At the HSE06 ΔSCF on r2SCAN geometries level, an O atom (neighbours Ga at 1.79 Å (which has 4 O), Zn at 2.02 Å (4 O), In at 2.14 Å (5 O); H at 2.22 Å; 2.22 Å from the defect) at interstitial H (charge -1; as H on metal; nearest metals Ga at 1.5 Å, Zn at 1.7 Å, Ga at 2.9 Å, Ga at 3.3 Å and Ga at 3.4 Å) in amorphous In-Ga-Zn oxide (In:Ga:Zn = 1:4:1) (remark: not checked against measurements; a learned potential made the glass; usually not the lowest form at this charge; without the cell's charged background, about 0.2 eV higher per unit of positive charge) shows an O 1s BE shift vs. mean O BE of the defect-free film of -0.85 eV. At the r2SCAN+rVV10 level, the (001) surface of ferroelectric orthorhombic ZrO₂ (Pca2_1) (polar axis c, with water at a chemical potential of -1.0 eV from a free molecule's energy at 0 K, lowest termination found, mean of both sides, with H⁺ taken off on the polarization's positive face and H⁺ added on its negative one) (remark: this method missed its lab check) shows a surface energy of 1.01 J/m².